Relaxed structures from a DFT study of the recoil ejection of AlCl from the surface of initially bare Al(111), then modified (added Cl: 3.6 per nm²)

They can include metastable forms, forms that only their symmetry keeps from distorting, and reference structures, such as a clean host or a free molecule. Many lattices were held, and may come from another functional. Learned potentials proposed many of the starting structures, and made any amorphous part.

A slab (60 Al and 3 Cl atoms), relaxed in r2SCAN with the first 24 atoms held:
63
Lattice="9.7696 0 0 -4.8848 8.4608 0 0 0 27" pbc="T T F"
Al 3.256 0 2
Al 8.141 0 2
Al 0.814 1.41 2
Al 5.699 1.41 2
Al -1.628 2.82 2
Al 3.256 2.82 2
Al 0.814 4.23 2
Al 5.699 4.23 2
Al -1.628 5.641 2
Al 3.256 5.641 2
Al -4.071 7.051 2
Al 0.814 7.051 2
Al 1.628 0 4.303
Al 6.513 0 4.303
Al -0.814 1.41 4.303
Al 4.071 1.41 4.303
Al 1.628 2.82 4.303
Al 6.513 2.82 4.303
Al -0.814 4.23 4.303
Al 4.071 4.23 4.303
Al -3.256 5.641 4.303
Al 1.628 5.641 4.303
Al -0.814 7.051 4.303
Al 4.071 7.051 4.303
Al 2.421 7.052 6.646
Al 4.869 8.452 6.633
Al 4.882 0.005 6.697
Al 2.438 1.393 6.659
Al 7.307 1.412 6.696
Al -0.028 2.807 6.67
Al 4.879 2.81 6.671
Al 2.425 4.206 6.662
Al 7.32 4.217 6.661
Al -0.017 5.63 6.664
Al 4.88 5.629 6.677
Al -2.439 7.043 6.674
Al 0.83 1.394 9.013
Al 3.271 2.793 9.018
Al 0.808 4.209 9.026
Al 5.706 4.185 9.038
Al -1.647 5.586 9.047
Al 3.244 5.631 8.985
Al 0.804 7.016 9.031
Al 5.69 7.038 8.99
Al -1.633 8.451 9.035
Al 3.239 8.459 9.022
Al 5.686 1.424 9.128
Al 8.118 2.811 9.12
Al -0.764 1.36 11.316
Al 4.05 4.306 11.271
Al 6.457 5.72 11.3
Al 4.07 7.063 11.327
Al 1.658 8.403 11.339
Al 1.667 0.032 11.372
Al 1.674 2.825 11.368
Al 1.612 5.628 11.363
Al -0.822 7.019 11.386
Al 4.103 1.393 11.506
Al -0.789 4.2 11.504
Al 7.165 1.636 13.408
Cl -1.833 3.75 13.746
Cl 4.954 2.049 13.766
Cl 7.842 0.496 15.057
